DFT results

compound  space group  case  functional  remark  result
Ba₂BiNbO₆  C2/m, no. 12  (010) surface plane, 12.0 Å thick film  MACE-MPA-0 (machine-learned potential)  -  surface energy 0.59 J m-2
HfPt₂S₃Se₃  -  N substitutional on S (site 2 of 3) in a sheet, 1/9 substitution  r²SCAN  doubtful  EA 5.38 eV
La2YIn3Se5S  P1  -  SevenNet-l3i5 (machine-learned potential)  -  mixing energy relative to La₂YIn₃S₆ and La₂YIn₃Se₆ in the C2/m structure -2.298 meV atom⁻¹
Ca₂SOCl₂  C2, no. 5  -  rev-vdW-DF2  doubtful: the cell and its end members may not have kept one structure  mixing energy relative to CaOCl and CaSCl in the C2/m structure -43.03 meV atom⁻¹
β′-Mg₉Si₅  -  Ga substitutional on Si (site 2 of 3), 1/10 substitution  HSE  -  D(E) averaged from about 0.4 eV below to about 0.4 eV above EF 0.177 states/eV per atom
W₂B  I4/mcm, no. 140  Cr substitutional on W, 1/16 substitution  MVS  -  D(E) averaged from about 0.4 eV below to about 0.4 eV above EF 0.503 states/eV per atom
Sr₂MgIn₃Al₄  P4̄m2, no. 115  Cd substitutional on Al (site 1 of 3), 1/16 substitution  HSEsol  -  D(E) averaged from about 0.4 eV below to about 0.4 eV above EF 0.221 states/eV per atom
BiSBr  P2₁/m, no. 11  atomically thin sheet, 2L  r2SCAN+D3(BJ)  -  cleavage energy 0.24 J m-2
PtPdNi₄  F4̄3m, no. 216  neutral interstitial H, 24-atom simulation cell  r²SCAN  -  D(E) averaged from about 0.4 eV below to about 0.4 eV above EF 1.269 states/eV per atom; spin polarization near the Fermi level -71.39 %; net spin magnetization integrated over the cell 12.35 μ_B; largest single-site spin moment (m_max) 0.774 μ_B
MoRu₂Ni  P4/mmm, no. 123  Co substitutional on Ru, 1/16 substitution  r²SCAN  -  D(E) averaged from about 0.4 eV below to about 0.4 eV above EF 0.726 states/eV per atom; spin polarization near the Fermi level 3.39 %; net spin magnetization integrated over the cell 2.122 μ_B; largest single-site spin moment (m_max) 1.719 μ_B
BaAl₂Se₂Te₂  Cccm, no. 66  -  HSE  -  ΔEf -1.27 eV atom⁻¹
Li₂O  P4₂/mnm, no. 136  (001) surface plane, 9.2 Å thick film  optB88-vdW  -  EA 2.14 eV
RuAg6Ir2  Immm  -  SevenNet-l3i5 (machine-learned potential)  -  volume per atom 17.1 Å^3/atom
HfTaNb₂S₈  -  Te substitutional on S (next to 2 Nb and 1 Ta) in a sheet, 1/24 substitution  r²SCAN  -  D(E) averaged from about 0.4 eV below to about 0.4 eV above EF 0.365 states/eV per atom
HgZn4S3Se2  Imm2  (010) surface, 7.9 Å film  r²SCAN  -  calculated direct band gap 1.855 eV
SiSTe  P2₁/c, no. 14  -  MN12-SX  -  threshold energy for strong absorption (10 per micrometer) 3.166 eV; reflectivity R(λ = 589 nm) 20.13 %; real refractive index (589 nm) 2.628; absorption index k at 589 nm 0.000; real refractive index (193 nm) 2.395; absorption index k at 193 nm 1.728
ZrTi2Nb6  C2/m  (010) surface, 6.9 Å film  HSE12s  -  vacuum work function 4.61 eV
Mn₄Ir₃PtSn₄  P4̄3m, no. 215  -  r²SCAN  not the ground state  total magnetic moment per atom 1.29 μ_B/atom
LaPt2ZnSi  P4/nmm  (100) surface, 8.4 Å film  r²SCAN  -  surface energy 1.15 J m-2
Ni₃Ga₂Al  P3̄m1, no. 164  (112̄0) surface plane, 8.1 Å thick film  HSEsol  -  calculated energy gap 0.00 eV
Sr₂Mn₂SnO₈  C2/m, no. 12  (110) surface plane, 10.4 Å thick film  HSE  -  IP 5.88 eV
Mg3LaAl8  P3  neutral Mg-on-Al antisite (site 1 of 4), 36-atom cell, from the pure elements  GGA-PBEsol  -  defect formation energy 0.24 eV
ScInAl₂N₄  Pmm2, no. 25  neutral In-on-Al antisite (site 2 of 2), 32-atom simulation cell  HSE  -  calculated width of the largest electronic gap close to EF 3.134 eV; calculated HOMO-LUMO energy gap ΔEHL 3.134 eV
Sr₂Cu₃Ga₄Ge  P4̄m2, no. 115  Sn substitutional on Ge, 1/4 substitution  r2SCAN+rVV10  -  substitution energy 0.03 eV
HfNbCSn  P6₃mc, no. 186  (101̄0) surface plane, 8.4 Å thick film  HSE  -  calculated energy gap 0.00 eV
Hf₂ZrSnS₈  Pm, no. 6  atomically thin sheet, 2L  r2SCAN+D3(BJ)  -  EA 5.65 eV
AlGa3N2PSb  Imm2  -  r²SCAN  -  volume per atom 16.9 Å^3/atom
Ge₂SiN₄  R3m, no. 160  -  GGA-PBEsol  -  total (electronic + ionic) dielectric constant 15.0
SrZn₃Ga  I4mm, no. 107  neutral vacant Zn site (4-fold site), 25-atom simulation cell  GGA-PBEsol  -  D(E) averaged from about 0.4 eV below to about 0.4 eV above EF 0.463 states/eV per atom
NbWS₄  Cm, no. 8  -  r2SCAN+D3(BJ)  -  calculated energy gap 0.00 eV
ZrS₂Br₂  -  neutral S-on-Br antisite in a sheet, 30 atoms per supercell, pure elements as reference  SevenNet-l3i5 (machine-learned potential)  -  defect formation energy 1.13 eV
Sc₅SbSe₄  Immm, no. 71  (010) surface plane, 9.7 Å thick film  HSE  -  D(E) averaged from about 0.2 eV below to about 0.2 eV above EF 0.448 states/eV per atom